{"formula": "monoclinic In2Cu2Te3S", "sg": "C2", "case": "point defect V_In^{0}, In-rich", "xc": "r2SCAN+rVV10", "remark": "ends as Cu on In's site, 4.3 Å from a vacancy of Cu", "E_form [eV]": 1.52}
{"formula": "monoclinic BiInCa2As", "sg": "P21/m", "xc": "r2SCAN+rVV10", "daylight transmittance of a 10 nm film [%]": 42}
{"formula": "trigonal Sn2AuPd3", "sg": "P-3m1", "xc": "r²SCAN", "Vzz at the Au nucleus [×10²¹ V/m²]": -7.97, "asymmetry parameter η of the Au EFG tensor": 0.00, "absolute value of eQV_zz/h at the gold nucleus [MHz]": 105, "highest Au NQR frequency [MHz]": 52.7}
{"formula": "cubic SnTe3O8", "sg": "Ia-3", "case": "point defect Te_Sn, in the growth that favours it most", "xc": "r2SCAN with HSE06 band edges", "remark": "further charges may be stable", "defect formation energy E^f for a mid-gap Fermi level [eV]": 0.80}
{"formula": "CrNi3Rh2", "sg": "C2/m", "xc": "r²SCAN", "mean atomic volume [Å³ per atom]": 12.2}
{"formula": "I4/mmm MoSi2(001) on P3221 SiO2(01-11)", "xc": "r2SCAN+rVV10", "interface dipole potential [eV]": -0.04}
{"formula": "SrRuSbO6", "sg": "P-31m", "case": "disordered solid solution", "xc": "r²SCAN", "energy of mixing [meV/atom]": 11.0, "symmetric Margules parameter W [eV per shared site]": 0.199, "net spin moment ms [Bohr magnetons per atom]": 0.00, "relative volume of mixing ΔV_mix/V_Vegard [%]": 0.3}
{"formula": "Pd2AuZn5", "sg": "I4/mmm", "case": "197Au Mössbauer spectrum", "xc": "r²SCAN", "Au quadrupole splitting [mm/s]": 0.16, "Vzz at the Au nucleus [×10²¹ V/m²]": 1.55, "asymmetry parameter η of the Au EFG tensor": 0.00}
{"formula": "orthorhombic AuLaBaSe3", "sg": "Cmcm", "case": "197Au Mössbauer effect", "xc": "r2SCAN+rVV10", "Au quadrupole splitting [mm/s]": -1.11, "Vzz at the Au nucleus [×10²¹ V/m²]": -9.52, "asymmetry parameter η of the Au EFG tensor": 0.78}
{"formula": "MoN on top of 6H-SiC(0001)", "xc": "r²SCAN", "interface energy [J/m2]": -1.70}
{"formula": "trigonal Ga2Co2YLa", "sg": "P-3m1", "xc": "r2SCAN + SOC", "MAE/V [MJ/m³]": 0.18, "E_MAE [meV per magnetic atom]": 0.068}
{"formula": "rutile HfO2", "case": "point defect V_Hf", "xc": "r2SCAN with HSE06 band edges", "remark": "further charges may be stable", "(+/4−) thermodynamic transition level above the valence band edge [eV]": 1.33, "(+/4−) thermodynamic transition level below the conduction band edge [eV]": 4.30}
{"formula": "orthorhombic Cr5Si", "sg": "Cmmm", "xc": "r²SCAN", "bulk/shear modulus ratio": 1.01}
{"formula": "orthorhombic Zr2WO12P2", "case": "point defect Zr_i, in the growth that favours it most", "xc": "r2SCAN with HSE06 band edges", "remark": "further charges may be stable", "formation energy at the VBM for charge state +2 [eV]": -0.85}
{"formula": "rhombohedral Ni3Cu3Se8", "sg": "R-3m", "xc": "r2SCAN + SOC", "MAE/V [MJ/m³]": 0.15, "E_MAE [meV per magnetic atom]": 0.080}
{"formula": "Zr2Br3Cl3", "sg": "Pm", "xc": "r2SCAN+rVV10 shifted to the HSE06 gap", "α_dir(589 nm) [per μm]": 23}
{"formula": "alpha-LaB3O6", "case": "electron carriers", "xc": "HSE06 + SOC", "Seebeck coefficient α for a doping density of 1e+18/cm³ at 900 K [μV K⁻¹]": -794, "Seebeck coefficient α for a doping density of 1e+19/cm³ at 900 K [μV K⁻¹]": -596, "Seebeck coefficient α for a doping density of 1e+20/cm³ at 900 K [μV K⁻¹]": -398, "Seebeck coefficient α for a doping density of 1e+21/cm³ at 900 K [μV K⁻¹]": -200}
{"formula": "orthorhombic Ta3LaO9", "sg": "Pnma", "case": "at 300 K", "xc": "r²SCAN", "phonon thermal conductivity [W/(m·K)]": 2.9, "isotopically pure κph [W/(m·K)]": 3.0, "lattice thermal conductivity at a grain size of 100 nm [W/(m·K)]": 2.7, "lattice thermal diffusivity (D_lat) [mm²/s]": 1.1, "heat-capacity-weighted anharmonic linewidth-to-frequency ratio in percent": 3.6}
{"formula": "orthorhombic Pb2O3", "sg": "Cmcm", "xc": "HSE06 + SOC", "electrical conductivity per relaxation time σ/τ of the undoped material at 900 K [×10¹⁸ per Ω m s]": 8.7e-05}
{"formula": "monoclinic IrMg3La", "sg": "P21/m", "xc": "r²SCAN", "absolute value of eQV_zz/h at the iridium nucleus [MHz]": 642, "highest Ir NQR frequency [MHz]": 346}
{"formula": "orthorhombic AuNi2La", "sg": "Pmma", "case": "197Au Mössbauer effect", "xc": "r²SCAN", "Au quadrupole splitting [mm/s]": -2.64, "Vzz at the Au nucleus [×10²¹ V/m²]": -24.7, "asymmetry parameter η of the Au EFG tensor": 0.22}
{"formula": "tetragonal SnHg2GeAs4", "sg": "I-4", "xc": "r2SCAN+rVV10", "Vzz at the Ge nucleus [×10²¹ V/m²]": 0.12, "absolute value of eQV_zz/h at the germanium nucleus [MHz]": 0.583, "highest Ge NQR frequency [MHz]": 0.097}
{"formula": "triclinic WLi4O5", "sg": "P-1", "case": "point defect Nb_W, in the growth that favours it most", "xc": "r2SCAN with HSE06 band edges", "defect formation energy E^f for a mid-gap Fermi level [eV]": 0.19}
{"formula": "a-La2O3", "case": "point defect Cu_La", "xc": "HSE06", "remark": "this method failed its lab check; a learned potential made the glass", "standard deviation of the (-1/-2) charge transition level above the VBM across sites [eV]": 0.15}